DFT results

## FeYb2H6 in Fm-3m
GGA-PBEsol results
remark: 4f levels left out
Voigt–Reuss–Hill shear modulus: 52.96 GPa
E_Hill: 127.7 GPa
single-crystal elastic constant C11: 151.2 GPa
single-crystal elastic constant C12: 32.93 GPa
single-crystal elastic constant C44: 49.19 GPa

## HgCdMgTe3 in C222_1
PET-MAD-S 1.6+D3(BJ) (machine-learned potential) results
remark: without LO-TO splitting
highest-frequency Γ mode without LO–TO splitting: 264 cm^-1

## CdMg2S2Te in Cmc2_1, biaxial ε∥ = +1.5%, (001) plane
GGA-PBEsol results
mean atomic volume: 26.6 Å³ per atom

## Ta2Mn2FeAl in Cmcm
PBEsol+DMFT results
computed E_gap: 0.00 eV

## Cu2SiSe2S in Cmc2_1
r²SCAN results
computed minimum direct energy gap: 1.329 eV

## SnCs2O2 in P-1, in the unit cell of Cs2PbO2
r2SCAN0 results
computed E_gap: 3.17 eV

## Al4N2PAs in R3m, under biaxial strain of +3.6% in the (11-20) plane, other dimensions fixed
r²SCAN results
mean distance to the closest neighbouring atom: 2.070 Å
shortest N–neighbor distance in the first coordination shell: 1.926 Å
longest N bond length in the first coordination shell: 2.214 Å

## MoNb2Se4Te2 in P3m1
r2SCAN+rVV10 results
unit-cell edge length a: 3.489 Å
unit-cell parameter c: 20.66 Å
mass density: 6.505 g/cm^3
mean distance to the closest neighbouring atom: 2.643 Å